First-principles data

Calculations on a sheet of TiZrHf2S8 with DFT (PBEsol) yield a formation energy of -1.51 eV atom⁻¹.
Calculations on Th2N2Se (space group I4/mmm) with HSE06 hybrid DFT yield a calculated widest DOS gap near the Fermi level E_F of 2.616 eV and a calculated HOMO-LUMO energy gap ΔE_HL of 2.616 eV.